Calculated properties

CuSeO4·H2O (space group #2) was studied in r2SCAN, where its ratio of bulk modulus to shear modulus equals 1.61, its longitudinal wave velocity equals 4.43 km s⁻¹, its transverse acoustic velocity equals 2.58 km s⁻¹, its mean acoustic wave velocity equals 2.87 km s⁻¹, its Debye temp. equals 387 K and its κ_L,min equals 1.1 W/m-K.